Computed values

DFT-r2SCAN gives ordered Ga$_{0.875}$Al$_{0.125}$P (F$\bar{4}$3m) a r2SCAN-calculated ε$_{inf}$ of 9.11.
DFT-r2SCAN predicts that Cs$_2$Cd$_3$Te$_4$ (cesium cadmium telluride) (Ibam) has a r2SCAN-calculated ε$_{inf}$ of 5.60.
DFT-r2SCAN gives ordered ZnSe$_{0.2}$S$_{0.8}$ (I$\bar{4}$m2) a r2SCAN-calculated ε$_{inf}$ of 5.61.
DFT-r2SCAN gives Nb$_3$TeI$_3$Cl$_4$ (P3m1) a r2SCAN-calculated ε$_{inf}$ of 7.14.
DFT-r2SCAN predicts that monoclinic Li2ZrO3 (C2/c) has a r2SCAN-calculated ε$_{inf}$ of 3.87.
DFT-r2SCAN gives YWN$_3$ (yttrium tungsten nitride) (C2/c) a r2SCAN-calculated ε$_{inf}$ of 6.47.
DFT-r2SCAN predicts that CsLaCdTe$_3$ (cesium lanthanum cadmium telluride) (Cmcm) has a r2SCAN-calculated ε$_{inf}$ of 5.85.
DFT-r2SCAN predicts that Bi$_2$CdS$_4$ (bismuth cadmium sulfide) (R$\bar{3}$m) has a r2SCAN-calculated ε$_{inf}$ of 11.06.
DFT-r2SCAN gives Sn$_2$Mg$_2$Sb$_3$P (C2) a r2SCAN-calculated ε$_{inf}$ of 11.32.
DFT-r2SCAN gives ordered Mg$_{0.5}$Zn$_{0.5}$S (P$\bar{4}$m2) a r2SCAN-calculated ε$_{inf}$ of 4.53.
DFT-r2SCAN predicts that chalcopyrite GaAgSe$_2$ (I$\bar{4}$2d) has a r2SCAN-calculated ε$_{inf}$ of 7.68. When GaAgSe2 (I-42d) is measured, the electronic permittivity is 6.8 (298 K).
DFT-r2SCAN predicts that CuPt-ordered In$_{0.5}$Ga$_{0.5}$P has a r2SCAN-calculated ε$_{inf}$ of 9.63.
DFT-r2SCAN gives K$_4$SCl$_2$ (I4$_1$/amd) a r2SCAN-calculated ε$_{inf}$ of 2.57.
DFT-r2SCAN predicts that LiGaS2 (Pna21) has a r2SCAN-calculated ε$_{inf}$ of 4.54.
DFT-r2SCAN gives BaNa$_2$Si$_2$O$_6$ (P2$_1$) a r2SCAN-calculated ε$_{inf}$ of 2.61.
DFT-r2SCAN gives defect chalcopyrite ZnGa2Se4 (I-4) a r2SCAN-calculated ε$_{inf}$ of 6.81.